According to r²SCAN, CSi3Sn2 [Cm] has a density of states within about 0.2 eV of the Fermi energy of 0.049 states/eV per atom. At the r²SCAN level, S substituting for O in delafossite CuAlO2 [R-3m] (1 in 14) shows a lattice constant a of 2.891 Å, a c-axis length of 17.28 Å, a mean distance between the dopant and its 4 nearest neighbours of 2.174 Å and a per-atom volume change ΔV/V_0 of 5.308 %. At the GGA-PBEsol level, hydrogen replacing nitrogen in chromium mononitride (CrN) [I4/mmm] (1 in every 16 substituted) shows a substitution energy of 0.84 eV. At the LDA level, AuY2Zn(110) [Fm-3m] (slab thickness = 10.0 Å) (remark: doubtful: it includes the strain energy of another functional's geometry) shows a γ_surf of 1.16 J m-2.